Formula	Space group	Functional	Calculated bandgap energy [eV]
Ca2Pt3Ga4Si	P-4m2	DFT (r2SCAN)	0.00